Calculated properties

| crystal | system | theory | remark | dissociation energy D_0 [eV] |
|---|---|---|---|---|
| the gas-phase dissociation Hf(NHMe)(NMe2)3⁻ → Hf(NMe2)3⁻ + NHMe | - | ωB97M-V//ωB97X-D3(BJ) | not checked against measurements; the ion is at best metastable | 3.51 |
| the gas-phase dissociation MgCp(NHtBu)⁻ → Mg(NHtBu)⁻ + Cp | - | ωB97M-V//ωB97X-D3(BJ) | not checked against measurements; the ion is at best metastable | 2.38 |
| gas-phase dissociation Cu(nacnac)(PF3)⁺ → Cu(PF3)⁺ + nacnac | nacnac: N,N'-dimethyl-2,4-pentanediiminato | ωB97M-V//ωB97X-D3(BJ) | not checked against measurements | 4.13 |
| gas-phase dissociation B(NMe2)2⁺ → B(NMe2) + NMe2⁺ (rearranged) | - | ωB97M-V//ωB97X-D3(BJ) | not checked against measurements | 4.10 |
| the gas-phase dissociation SeCl(NiPr2)⁺ → SeCl + NiPr2⁺ (rearranged) | - | ωB97M-V//ωB97X-D3(BJ) | not checked against measurements; the ion is at best metastable | -0.95 |
| gas-phase dissociation WCl5(NHtBu)⁺ → WCl4(NHtBu) + Cl⁺ | - | ωB97M-V//ωB97X-D3(BJ) | not checked against measurements; the ion is at best metastable | 5.94 |
| gas-phase dissociation LaH(NMe2)2⁻ → LaH(NMe2) + NMe2⁻ | - | ωB97M-V//ωB97X-D3(BJ) | not checked against measurements | 3.45 |
| gas-phase dissociation VCpF⁺ → VF + Cp⁺ | - | ωB97M-V//ωB97X-D3(BJ) | not checked against measurements; unsure, as CCSD(T) disagrees | 5.61 |